First-principles data

compound & space group & system & method & remark & result \\
\hline
Y2IrRh3Ge4 & C222 & In substituting for Ge (next to 1 Ge and 4 Rh), 1 in 12 & HSE & doubtful: it includes the strain energy of another functional's geometry & substitution energy 1.31 eV \\
PuReB2 & Pnma & neutral Re-on-Pu antisite, 32-atom cell & GGA-PBEsol & - & average outward displacement of the defect's nearest neighbors -0.038 Å; largest displacement magnitude among host-lattice atoms 0.204 Å \\
HoSI & No. 59 & isolated sheet, 1 monolayer & rVV10 & - & highest spin magnetic moment among all atomic sites 3.761 μB \\
HfCl$_2$Br$_2$ & No. 13 & Se$_\text{Br}$ defect, 1 out of 12 & r²SCAN+D3(BJ) & - & substitution energy 2.50 eV \\
Hg2Zn4S3Se3 & P1 & neutral Hg vacancy (next to 4 S), 24-atom cell & r²SCAN & - & calculated widest band gap in the vicinity of the Fermi level 1.389 eV; calculated E$_{LUMO}$ − E$_{HOMO}$ 0.000 eV \\
La$_3$Rh$_2$PtSn$_3$ & No. 157 & Pt$_\text{Rh}^{×}$ defect, simulation box of 27 atoms & r²SCAN & - & average outward displacement of the defect's nearest neighbors 0.025 Å; largest displacement magnitude among host-lattice atoms 0.030 Å \\
SrHF & P4/nmm & Cl substituting for F, 1 in 8 & HSE & - & calculated widest band gap in the vicinity of the Fermi level 3.955 eV; calculated E$_{LUMO}$ − E$_{HOMO}$ 3.955 eV \\
Mg$_2$Cd$_4$SeTe$_5$ & No. 25 & Li$_\text{Mg}$ defect (site 2 of 2), 1 out of 4 & r²SCAN & - & calculated widest band gap in the vicinity of the Fermi level 1.579 eV; calculated E$_{LUMO}$ − E$_{HOMO}$ 0.000 eV \\
PdAuAgIn & No. 119 & Ni$_\text{Pd}$ defect, 1 out of 8 & GGA-PBEsol & - & mean density of states in a window of roughly ±0.4 eV centred on E$_F$ 0.371 states/eV per atom \\
Zr$_6$CoAs$_2$ & No. 157 & - & optB86b-vdW & - & mean density of states in a window of roughly ±0.4 eV centred on E$_F$ 0.873 states/eV per atom \\
Zn7S2Te5 & R3m & - & r²SCAN+SOC & doubtful: it includes the strain energy of another functional's geometry & heat of formation -0.62 eV atom⁻¹ \\
NaCNS & Pnma & Cl substituting for S, 1 in 8 & r²SCAN+D3(BJ) & - & substitution energy 1.25 eV \\
CaPb (101) surface & No. 123 & film 11.2 angstroms in thickness & MGGAC & doubtful & mean density of states in a window of roughly ±0.2 eV centred on E$_F$ 0.518 states/eV per atom \\
Au$_4$Ag$_5$ (110) surface & No. 139 & film 12.2 angstroms in thickness & WC & - & mean density of states in a window of roughly ±0.2 eV centred on E$_F$ 0.296 states/eV per atom \\
SrAl$_4$O$_7$ & No. 15 & Na$_\text{Al}$ defect (site 1 of 2), 1 out of 8 & GGA-PBEsol & - & substitution energy 8.20 eV \\
CsCuF$_3$ (100) surface & No. 140 & film 12.9 angstroms in thickness & r²SCAN+SOC & - & work function 5.70 eV \\
CaMnSb$_2$ & No. 129 & Mn$_\text{Sb}^{×}$ defect (4-fold site), 32 atoms per supercell, pure elements as reference & GGA-PBEsol & not the ground state; doubtful: it relaxed to a cell whose proportions differ from the given one's by over 8% & formation energy E$_f$ 2.79 eV \\
RbLi2InCl6(11-20) & R-3 & 9.6 Å film & r²SCAN & - & valence band maximum below the vacuum level 7.62 eV \\
RuCu2Al3 & P4/mmm & neutral Ru vacancy, 24-atom cell & r²SCAN+SOC & doubtful & mean density of states in a window of roughly ±0.4 eV centred on E$_F$ 0.269 states/eV per atom \\
ordered ZnTe$_{0.375}$Se$_{0.625}$ & No. 8 & - & PET-MAD-S 1.6+D3(BJ) (machine-learned potential) & - & Hill shear modulus 17.57 GPa; VRH Young's modulus 44.41 GPa; max. Γ phonon freq. (computed cell) 220.6 1/cm; enthalpy of mixing ΔH$_{mix}$ from the R$\bar{3}$m end members ZnTe and ZnSe 9.630 meV/atom; Poisson's ratio from the Hill-averaged bulk and shear moduli 0.264 \\
MgHg$_3$SeTe$_3$ (11$\bar{2}$0) surface & No. 160 & film 4.5 angstroms in thickness & HSE & - & calculated minimum vertical band gap 2.231 eV \\
Ti4Co7Ge6 & Im-3m & Sb substituting for Ge, 8.33% Sb & GGA-PBEsol & - & mean density of states in a window of roughly ±0.4 eV centred on E$_F$ 0.813 states/eV per atom \\
HfSn$_4$S$_9$Se & No. 8 & - & r²SCAN+D3(BJ) & - & heat of formation -0.81 eV atom⁻¹ \\
AuBiTe (001) surface & No. 198 & film 13.8 angstroms in thickness & GGA-PBEsol & - & work function 4.28 eV \\